| Compound | Symmetry | Case | Method | Mean isomer shift against Ru metal [mm/s] |
|---|---|---|---|---|
| trigonal Ga2Ru3Zr | #164 | 99Ru Mössbauer spectroscopy | DFT (r2SCAN) | -0.48 |
| orthorhombic Ga5Ru6Nb | #65 | 99Ru Mössbauer spectroscopy | DFT (r2SCAN) | -0.51 |
| rhombohedral AlRu4Zr3 | #166 | 99Ru Mössbauer spectroscopy | DFT (r2SCAN) | -0.19 |
| orthorhombic Ir6Ru5Mn | #65 | 99Ru Mössbauer spectroscopy | DFT (r2SCAN) | -0.11 |
| orthorhombic Ru3CrV2 | #65 | 99Ru Mössbauer spectroscopy | DFT (r2SCAN) | 0.04 |
| tetragonal Ru3Zr2Hf | #123 | 99Ru Mössbauer spectroscopy | DFT (r2SCAN) | -0.06 |
| monoclinic Ru2MgSr3O9 | #14 | 99Ru Mössbauer spectroscopy | DFT (r2SCAN) | 0.07 |
| Nb4Ru5Ir | P-1 | 99Ru Mössbauer spectrum | DFT (r2SCAN) | -0.01 |
| TaNbRu | P3m1 | 99Ru Mössbauer spectrum | DFT (r2SCAN) | 0.03 |
| hexagonal Ru3Ba4NaO12 | #186 | 99Ru Mössbauer spectroscopy | DFT (r2SCAN) | 0.05 |
| tetragonal Al4Ru5Cr | #123 | 99Ru Mössbauer spectroscopy | DFT (r2SCAN) | -0.30 |
| orthorhombic Zn8Ru3La3 | #71 | 99Ru Mössbauer spectroscopy | DFT (r2SCAN) | -0.33 |
| orthorhombic ZnRu6Nb5 | #65 | 99Ru Mössbauer spectroscopy | DFT (r2SCAN) | -0.07 |
| triclinic C13H5ClO9Ru3 | #2 | 99Ru Mössbauer spectroscopy | r²SCAN+rVV10 | -0.09 |
| rhombohedral AuRu2CoLa6 | #146 | 99Ru Mössbauer spectroscopy | DFT (r2SCAN) | 0.18 |
| orthorhombic Ru6MnNb5 | #71 | 99Ru Mössbauer spectroscopy | DFT (r2SCAN) | -0.02 |